Calculated properties

Task: estimate the DFT-LDA result for the (001) surface of orthorhombic CrB [Cmcm] (4.3 Å thick layer).
Answer: near-Fermi-level density of states (DOS, window half-width ≈ 0.2 eV) 0.785 states/eV per atom, electron spin polarization in an energy window around EF 23.54 % and highest spin magnetic moment among all atomic sites 1.265 Bohr magnetons

Task: estimate the r2SCAN meta-GGA result for the (11-20) surface of hexagonal ordered Hf0.5Zr0.5N [P-6m2] (6.3 Å thick layer).
Answer: near-Fermi-level density of states (DOS, window half-width ≈ 0.2 eV) 0.455 states/eV per atom